{"compound": "SrHfO3", "space_group": "Cmcm", "method": "r2SCAN+rVV10", "density [g cm⁻³]": 7.69, "formation energy ΔEcp relative to the most competing phases [meV per atom]": -46, "cohesive energy [eV/atom]": 7.15, "experiment": "SrHfO3 (orthorhombic perovskite, Pnma): density 7.6 g/cm³"}
{"compound": "enstatite (magnesium metasilicate)", "system": "Pb substitutional on Si", "method": "r2SCAN, against HSE06's band edges", "donor transition level below the conduction band minimum [eV]": 5.64, "acceptor ionization energy ΔEA from the valence band edge [eV]": 3.92, "depth of the deepest CTL from the closest band edge [eV]": 2.84}
{"compound": "TlTc₂Zr₃", "space_group": "P3̄m1", "system": "(112̄0) face, slab: large", "method": "r²SCAN", "fluorine adsorption energy calculated with the r²SCAN functional [eV]": -2.458}
{"compound": "BiAl(BO3)2", "space_group": "C2", "system": "(001) surface", "method": "r²SCAN", "remark": "with the H2O split", "H₂O adsorption energy at a metal or metalloid cation site [eV]": -1.23}
{"compound": "ZnCu₂SiSe₂S₂", "space_group": "Pc", "method": "r²SCAN", "atomic volume [A^3/atom]": 19.5}
{"compound": "YRh2Si2", "space_group": "I4/mmm", "system": "(001) surface", "method": "r²SCAN", "surface energy γ [J/m²]": 1.68}
{"compound": "NaScP2S6", "space_group": "Fdd2", "system": "(010) surface", "method": "r²SCAN", "surface energy γ [J/m²]": 0.33}
{"compound": "Nb₃Si₂", "space_group": "P4/mbm", "system": "(111) face", "method": "r²SCAN", "work function [eV]": 4.37}
{"compound": "LaMgNi2", "space_group": "Pnma", "method": "r²SCAN", "total magnetic moment per atom [Bohr magnetons per atom]": 0.00}
{"compound": "AlCo₂Fe₂", "space_group": "R3̄m", "system": "(011̄5) face", "method": "r²SCAN", "oxygen adsorption energy calculated with the r²SCAN functional [eV]": -0.876}
{"compound": "BeCu₂SiTe₄", "space_group": "I4̄", "method": "HSE06", "computed direct band gap [eV]": 1.67}
{"compound": "SnZrSrBaO₆", "space_group": "F4̄3m", "method": "PBE0", "ΔHf [eV/atom]": -2.86}